DFT results

r²SCAN gives TlI (Fm-3m, No. 225) a magnetic moment of 0.00 μB/atom. r²SCAN+rVV10 gives V2CN (R-3m, No. 166) an atomic volume of 8.8 Å3/atom. r²SCAN gives Ge: germanium with 1 B, 1 Sn and 2 H added, and 3 Ge removed, in charge state −1, structure 7a9817 an energy relative to the starting structure of -0.44 eV. r²SCAN gives La2C2Te (C2/m) an atomic volume of 23.8 Å3/atom. r²SCAN+rVV10 gives BeW2S7 (C2) a theoretical minimum vertical gap between the valence and conduction bands of 1.75 eV. r²SCAN predicts that Ga5CoU (P4/mmm, No. 123) has a magnetic moment of 0.00 μB/atom. HSE gives SrO2H2 (Pnma, No. 62) a theoretical VBM–CBM gap of 6.01 eV. GGA-PBEsol gives reedmergnerite (NaSi3BO8) a heat of formation of -2.71 eV atom⁻¹. r²SCAN predicts that the FePrSi3(101) surface (I4mm, No. 107) has a γ_surf of 1.47 J/m². r²SCAN+rVV10 gives the (100) surface of Y2MoTe3O12 (Pnma) an EA (semi-local DFT) of 3.69 eV and a semi-local DFT ionization potential (IP) of 6.92 eV. GGA-PBE predicts that IrLu2Na (Fm-3m, No. 225) has an atomic volume of 21.3 Å3/atom. HSE (33% exact exchange) defect and phase energies with PBEsol corrections in mass action gives GaAs doped to 10^19 cm⁻³ with zinc, grown at 850 °C in 10^−1 bar of hydrogen with the anion chemical potential a fraction 0.5 of the way from the anion-poor to the anion-rich limit, and subsequently annealed at 450 °C a solid solubility as log10(atoms/cm³) of 20.01 and a supersaturation in energy terms of -0.472 eV.